Computed values

Calculations on an oxygen interstitial defect in zinc-blende ZnS with HSE06 yield an O–S nearest-neighbour bond length for charge +1 of 1.55 Å, an O–S nearest-neighbour bond length for charge 0 of 1.60 Å and an O–Zn nearest-neighbour bond length for charge -2 of 1.98 Å.